Simulation summary

Ge$_{11}$Si [P3m1, no. 156]; PET-OMAD-S (machine-learned potential); bulk elastic modulus: 66 GPa
MoO$_8$Si$_2$W [Immm, no. 71]; GGA-PBE (remark: doubtful: it includes the strain energy of another functional's geometry); ΔE$_f$: -2.17 eV/atom